Calculated properties

Compound	Space group	Method	Result
Ga₂PSb	P4̄m2, no. 115	PBE+D3	energy of formation -0.24 eV/atom
NiPd₂PtSi₄	Pm, no. 6	MACE-MPA-0 (machine-learned potential)	bulk modulus 155 GPa